Calculated properties

Task: estimate the LDA result for Ge2 Sc2 Se5 [P3̄m1] (remark: doubtful: it includes the strain energy of another functional's geometry).
Answer: formation energy -1.01 eV per atom

Task: estimate the PBE result for Bi2 Mn1 Sr1 [I4̄m2] (uniaxial [110] strain of +1.5%).
Answer: magnetic moment 0.00 μB per atom

Q: What does PBE give for Br1 Cu2 N1 [C2]?
A: The volume is 17.2 Å³ per atom.

Task: estimate the PBEsol result for ordered Sn₀.₅Ge₀.₅N [Ima2] (under biaxial strain of +0.5% in the (001) plane).
Answer: longest distance from Sn to its first shell of neighbours 2.257 Å and strain normal to the (001) plane -0.222 %

Task: estimate the CHGNet 0.3.0 (machine-learned potential) result for half-Heusler NiMnSb [F4̄3m] (+2.4% uniaxial deformation along [001], cell otherwise fixed).
Answer: energy relative to the unstrained cell 3.426 meV/atom and uniaxial stress, positive in tension 2.412 GPa

Q: What does PBE give for Mn1 O6 V2 [C2/m]?
A: The shortest distance from V to its first shell of neighbours is 1.657 Å and the longest distance from V to its first shell of neighbours is 2.073 Å.

Task: estimate the PBEsol result for N2 V1 W1 [Pmm2] (+2.4% biaxial (001) strain at constant perpendicular cell length).
Answer: density of states within about 0.2 eV of the Fermi level 0.499 states/eV per atom, energy relative to the unstrained cell 30.32 meV/atom and mean in-plane stress, positive in tension 20.94 GPa

Task: estimate the LDA result for Ga1 Te2 Tl1 [I4/mcm] (uniaxial [001] strain of -4.5%).
Answer: lowest optical phonon at the zone centre (negative if imaginary) 23.07 cm⁻¹

Task: estimate the PBE result for ScAlO3 [P4/mbm].
Answer: hole mass (harmonic mean over directions) 0.690 m_e, shear modulus (Hill average) 119.8 GPa, Young's modulus (Hill average) 299.3 GPa, energy relative to the R-3c structure 139.4 meV/atom and Poisson's ratio (Hill average) 0.249
As measured, ScAlO3 (perovskite, Pnma) has a shear modulus of 140 GPa (isotropic aggregate value).

Q: What does HSE06@PBE give for Mg2InGa3O8 [R-3m]?
A: The calculated smallest direct gap is 4.289 eV.

Task: estimate the SevenNet-0 (machine-learned potential) result for Al1 Ga1 N2 O8 [C2] (under biaxial strain of -1.6% in the (001) plane).
Answer: energy relative to the unstrained cell 1.114 meV/atom and mean in-plane stress, positive in tension -1.028 GPa

Task: estimate the PET-OMAD-S (machine-learned potential) result for ordered Ge₀.₈₇₅Si₀.₁₂₅ [P3m1] (uniaxial [112̄0] strain of -2.25%).
Answer: energy relative to the unstrained cell 4.160 meV/atom and uniaxial stress, positive in tension -2.649 GPa

Task: estimate the rev-vdW-DF2 result for demicheleite-(I) (BiSI) (uniaxial [100] strain of -1.5%).
Answer: electron effective mass 0.33 electron masses

Task: estimate the GFN1-xTB (tight binding) result for SnSi5 [P3m1] (-1% biaxial strain in the (0001) plane).
Answer: volume 23.1 Å³ per atom

Q: What does PBEsol give for MgZnO2 [P4/mmm] (+3% uniaxial strain along [110], other dimensions held) (remark: without LO-TO splitting)?
A: The highest zone-center phonon is 492 cm⁻¹.

Task: estimate the SevenNet-0 (machine-learned potential) result for In2 Ir1 [Fddd].
Answer: volume 20.6 Å³ per atom